compound; symmetry; case; functional; remark; result
tetragonal HgInGa4Se8; #111; under biaxial strain of -0.5% in the (001) plane; WC; -; DOS within ~0.4 eV of EF 0.264 states/eV per atom
KHCl2; P21/m; -; HSE06; -; calculated minimum direct energy gap 6.736 eV
tetragonal Y2SeO6; #121; under biaxial strain of -3% in the (110) plane; LDA; -; electron band mass 0.68 m0
MgHg2STe2; Cm; at 1 GPa; RS-DDH; -; calculated minimum direct energy gap 0.827 eV
trigonal Ag3AlGa2S6; #157; P31m ordering, 67% unlike pairs; r²SCAN; -; "onset energy of strong light absorption (abs. coeff. 10/μm) 2.462 eV; spectral reflectance at 589 nm 29.00 %; RI at 589 nm 3.313; optical constant k at λ = 589 nm 0.246; RI at 193 nm 2.439; optical constant k at λ = 193 nm 1.756"
rhombohedral Ag3NO3Se; #161; +1.5% strain along the [1-100] axis, no transverse cell relaxation; PET-MAD-S 1.6 (machine-learned potential); -; "total energy per atom referenced to zero strain 0.893 meV/atom; σ (uniaxial, tension positive) 1.221 GPa"
tetragonal Ti2Ru2CoCuAl2; #115; P-4m2 ordering, 67% unlike pairs; r²SCAN; -; "a-axis length 4.166 Å; lattice parameter c 6.138 Å; mass density 7.395 g/cc; average nearest-neighbor distance 2.571 Å"
W2Pt2S3Se5; Pm; -; TM; -; DOS within ~0.4 eV of EF 0.218 states/eV per atom
Cs2KAsF6; Fm-3m; -; vdW-DF3-opt1; -; "Poisson's ratio (Voigt–Reuss–Hill average) 0.298; vL (polycrystal) 3.876 km s⁻¹; isotropic aggregate VS 2.079 km s⁻¹; Debye temperature (elastic) 258.1 K"
tetragonal CsMg4N2As; #123; -; r²SCAN; -; "mass density 3.450 g/cc; average nearest-neighbor distance 2.400 Å; a-axis length 4.007 Å; lattice parameter c 9.984 Å; ⟨d⟩ from the Mg site to its 2 NNs 2.121 Å"
LuInSn2; P4/nmm; -; HSEsol; -; mean atomic volume 24 Å³/atom
rhombohedral InGa6As3Sb4; #160; under biaxial strain of -3% in the (0001) plane; r²SCAN; -; "a-axis length 4.117 Å; lattice parameter c 74.03 Å; mass density 5.706 g/cc; average nearest-neighbor distance 2.534 Å; distance from gallium to the closest atom in its first coordination shell 2.449 Å; longest Ga bond length in the first coordination shell 2.659 Å"
monoclinic GaBiSe2; #15; -; PBEsol; -; ⟨d⟩ from the Se site to its 4 NNs 2.641 Å
Ti4VSn3; I4/mmm; -; optB88-vdW; -; net magnetic moment μ 0.0 Bohr magnetons per atom
Mo4AlGeC2; P-6m2; +1.2% biaxial strain in the (10-10) plane; r²SCAN; -; mean atomic volume 13 Å³/atom
cubic Pb2AlNbO6; #225; -; BEEF-vdW; doubtful; electron band mass 0.69 m0